Simulation summary

formula, symmetry, experiment, functional, remark, energy of formation [eV per atom]
TaTi2W2Mo, Amm2, -, r²SCAN+SOC, -, -0.04
AgO4PSr, Cmcm, -, r2SCAN meta-GGA, -, -2.37
Hf2Ta2Al3, P6/mmm, -, GGA-PBEsol, -, -0.21
InSi2Ti3, P4/mmm, -, vdW-DF3-opt1, doubtful: it includes the strain energy of another functional's geometry, -0.42
Ag4AuPd3Sc4, Imm2, -, r2SCAN meta-GGA, -, -0.61
B2W2Zr, I4/mmm, -, LDA+SOC, doubtful: it includes the strain energy of another functional's geometry, -0.35
Ca2H8PdPt, C2/m, -, r2SCAN meta-GGA, -, -0.48
CuMoRu2, P4/mmm, -, mBEEF, -, 0.12
Ge2SSeTe2, Pm, -, MS-B86bl, doubtful: it includes the strain energy of another functional's geometry, -0.03
HfInTe2, R-3m, -, GGA-PBEsol, -, -0.48
Al2Fe, Fddd, "Al2Fe (P-1): formation enthalpy = -81.46 kJ/mol, or -0.2814 eV/atom (298 K)", DFT-LDA, -, -0.41
La2Pt2Mg, Immm, -, GGA-PBEsol, -, -0.89